compound	system	theory	remark	result
Pmmn TaNi3(010) on P4/nmm LaOF(100)	-	r2SCAN+rVV10 with HSE06 band edges	this method failed a lab check: a barrier's change between two metals on one substrate	n-type SBH 1.94 eV; p-type SBH 4.45 eV
a-AlO0.33N0.78/monolayer tungsten diselenide gate stack	-	r2SCAN with hybrid band edges	a learned potential made the glass; this method failed its lab check	CBO (AlO0.33N0.78 relative to WSe2) 0.983 eV; VBO (barrier for holes) 1.617 eV
TaNi2Ga on diamond(001)	-	r2SCAN with HSE06 band edges	this method failed its lab check	n-type SBH 4.13 eV; p-type SBH 1.17 eV
cadmium selenide (10-10)/hafnium digermanide interface	-	r2SCAN with HSE06 band edges	this method failed a lab check: a barrier's change between two contacts on one III–V crystal; this method failed a lab check: a barrier's change between two nitrides or other such compounds on Si or Ge	n-type SBH -0.48 eV; p-type SBH 1.89 eV
substitutional In at the Al(001)/Si(001) interface, on the Si site	sheet concentration of 1.69×10¹⁴ atoms/cm²	HSE06	another sort of site lies lower; a lone dopant may differ; an idealized interface; the same calculation in r2SCAN failed its lab check	n-type Schottky barrier height 0.85 eV; Schottky barrier height for holes 0.30 eV
YGe on F-terminated diamond(111)	-	r2SCAN with HSE06 band edges	this method failed its lab check	n-type SBH 0.93 eV; p-type SBH 4.37 eV
TiAl on CdSe(0001)	-	r2SCAN with HSE06 band edges	this method failed a lab check: a barrier's change between two contacts on one III–V crystal; this method failed a lab check: a barrier's change between two nitrides or other such compounds on Si or Ge	n-type SBH -0.25 eV; p-type SBH 1.66 eV
Pt3Sn (111) contact to monolayer zirconium triselenide	-	r2SCAN+rVV10 with HSE06 band edges	the sheet didn't stay whole; this method failed a lab check: a barrier's change between two contacts, against spectra	n-type SBH 0.30 eV; p-type SBH 0.924 eV
3C-SiC (110)/ScPt interface	-	r2SCAN with HSE06 band edges	this method failed its lab check	n-type SBH 0.97 eV; p-type SBH 1.25 eV
a-Sc0.8Ho0.2O1.09N0.27/monolayer tungsten diselenide gate stack	-	r2SCAN with hybrid band edges	a learned potential made the glass; this method failed its lab check; 4f levels left out	CBO (Sc0.8Ho0.2O1.09N0.27 relative to WSe2) 2.282 eV; VBO (barrier for holes) 0.401 eV
holmium monosulfide (100)/zinc tin arsenide (100) interface	-	r2SCAN+rVV10 with HSE06 band edges	this method failed a lab check: a barrier's change between two metals on one substrate; 4f levels left out	n-type SBH -0.08 eV; p-type SBH 0.72 eV
trimolybdenum silicide (100)/Ba2ZrS4 (001) interface	-	r2SCAN+rVV10 with HSE06 band edges	this method failed a lab check: a barrier's change between two metals on one substrate	n-type SBH -1.23 eV; p-type SBH 2.59 eV
indium phosphide (001)/PdIn interface	-	r2SCAN with HSE06 band edges	this method failed a lab check: a barrier's change between two contacts on one III–V crystal; this method failed a lab check: a barrier's change between two nitrides or other such compounds on Si or Ge	n-type SBH 0.47 eV; p-type SBH 0.87 eV
β-Ga2O3 (010)/CoGa interface	-	r2SCAN with HSE06 band edges	this method failed its lab check	n-type SBH 0.43 eV; p-type SBH 3.76 eV
LaMg2 (100)/SrCuAs (10-10) interface	-	r2SCAN+rVV10 with HSE06 band edges	this method failed a lab check: a barrier's change between two metals on one substrate	n-type SBH 0.47 eV; p-type SBH 0.05 eV
N-terminated diamond (110)/indium interface	-	r2SCAN with HSE06 band edges	this method failed its lab check	n-type SBH 2.99 eV; p-type SBH 2.30 eV
Fm-3m Pb(110) on R-3m KLaS2(10-14)	-	r2SCAN+rVV10 with HSE06 band edges	this method failed a lab check: a barrier's change between two metals on one substrate	n-type SBH 1.06 eV; p-type SBH 2.39 eV
a-Si0.8La0.2O1.9/germanium gate stack	-	r2SCAN with hybrid band edges	a learned potential made the glass; this method failed its lab check	CBO (Si0.8La0.2O1.9 relative to Ge) 4.146 eV; VBO (barrier for holes) 3.404 eV
tungsten disilicide (110) contact to monolayer WSi2N4	-	r2SCAN+rVV10 with HSE06 band edges	this method failed a lab check: a barrier's change between two contacts, against spectra	n-type SBH 1.018 eV; p-type SBH 1.676 eV
indium phosphide (001)/Zr3Cu4Si2 interface	-	r2SCAN with HSE06 band edges	this method failed its lab check	n-type SBH 0.40 eV; p-type SBH 0.94 eV
amorphous B0.6Zn0.4O0.79N0.34 on Si	-	r2SCAN with hybrid band edges	a learned potential made the glass; this method failed its lab check	CBO (B0.6Zn0.4O0.79N0.34 relative to Si) 1.732 eV; VBO (barrier for holes) 2.563 eV
germanium (110)/HfZn2 interface	-	r2SCAN with HSE06 band edges	this method failed its lab check	n-type SBH 0.66 eV; p-type SBH -0.01 eV
nickel monoaluminide (110)–hafnium oxide (110) (polar orthorhombic hafnia type) interface	-	r2SCAN+rVV10 with HSE06 band edges	-	n-type SBH 2.29 eV
beryllium (10-10)/zinc diphosphide (001) interface	-	r2SCAN+rVV10 with HSE06 band edges	this method failed a lab check: a barrier's change between two metals on one substrate	n-type SBH 0.94 eV; p-type SBH 1.19 eV